planar-constrained hexagonal h-AlN with 12.5% of the cations replaced by Be and 12.5% by Ti (stress-free, one quasi-random Al36Be6Ti6N48 cell) was studied in LDA (remark: not checked against measurements), where its energy difference from the wurtzite phase, E − E_wurtzite equals 109.2 meV per formula unit.